formula & space group & theory & result \\
\hline
tetragonal BaCaSn2O6 & P4/mmm & DFT (r2SCAN) & theoretical density 6.251 g/cm^3; ⟨d_NN⟩ 2.194 Å; lattice constant a 4.080 Å; cell length c 8.152 Å; mean Ca-site bond distance (CN = 12) 2.843 Å \\
Ti3NbCN2 & Imm2 & DFT (r2SCAN) & theoretical density 5.745 g/cm^3; ⟨d_NN⟩ 2.092 Å; lattice constant a 4.300 Å; b 4.311 Å; cell length c 8.623 Å; average distance from the Ti site to its first coordination shell 2.142 Å \\
tetragonal CaTiPt6 & P4/mmm & DFT (r2SCAN) & theoretical density 16.40 g/cm^3; ⟨d_NN⟩ 2.757 Å; lattice constant a 3.995 Å; cell length c 7.983 Å; mean Ca-site bond distance (CN = 12) 2.886 Å \\
tetragonal Zr3Ni4 & I4/mmm & DFT (r2SCAN) & theoretical density 7.776 g/cm^3; ⟨d_NN⟩ 2.643 Å; lattice constant a 3.280 Å; cell length c 20.19 Å; average distance from the Zr site to its first coordination shell 2.939 Å \\